When the formation of cyclo[CH₂CH₂CH₂CH₂CH₂CH₂CH₂CH]* and H* from cyclo[CH₂CH₂CH₂CH₂CH₂CH₂CH₂CH₂]* on the Si termination of IrSi(011) (lattice constants b < a < c) is calculated with rev-vdW-DF2, the d_TS(C-H), breaking bond is 1.47 Å, the ν_imag of the transition state (magnitude, slab frozen) is 1231 cm⁻¹, the net QTAIM charge on the adsorbate in the transition state is -0.27 e and the ZPE correction to E_a,fwd is -0.13 eV.